Formula  Case  Theory  Remark  ¹⁷O C_Q [MHz]
am-InGaZnO$_4$  O atom (bonded to 2 In and 1 Ga; 3.77 Å from the defect) at an O vacancy holding one H (charge -1; as H on metal; the missing O was bonded to 2 Ga and 1 Zn; nearest metals Zn at 1.6 Å, Ga at 1.8 Å, Ga at 1.9 Å, Zn at 3.2 Å and In at 3.3 Å)  LAK on r2SCAN geometries  such values missed their lab check; a learned potential made the glass; it may ionize in a larger cell; metals trap two of the electrons, and in HSE06 such forms are almost never as stable as charge +1  4.60